{"compound": "bare Mo(110)", "system": "surface Mo atom (bonded to 10 Mo, and to 2 Cl of the adsorbate; 0.1 Å above the adsorbate-free surface's top heavy atom) beside the adsorbed product of the step SiH2Cl* → SiH2* + Cl* (earlier: SiH2Cl2 dissociates at its bond to Cl), coverage 0.89 per nm²", "method": "RPBE ΔSCF on r2SCAN+rVV10 geometries", "remark": "its lab check passed, but had no case like this; the product may have lower forms", "binding energy Eb of the molybdenum 3d5/2 level with respect to the Fermi energy after calibration to one experimental line [eV]": 227.82, "Mo 3d5/2 chemical shift referenced to the substrate's own Mo 3d5/2 line [eV]": -0.07}